First-principles data

Calculations on Ti2PbSrO6 (Fm-3m) (under biaxial strain of +2% in the (001) plane) with MACE-MPA-0 (machine-learned potential) yield an average volume per atom of 12.7 Å3/atom. With HSE06@PBE, we obtain for Al2InBP4 (P3m1) (uniaxial strain ∥ [0001]: +1.5%) a calculated E_gap of 0.96 eV. Calculations on ScCsCl3 (P6_3/mmc) with PBE yield an E_f of -2.01 eV atom⁻¹. With PET-OMat-S+D3(BJ) (machine-learned potential), we obtain for CdZn2O3 (Cmc2_1) (biaxially strained by +3% in the (001) plane, cell otherwise fixed) a lowest zone-centre optic mode frequency (negative when imaginary) of 78.88 1/cm.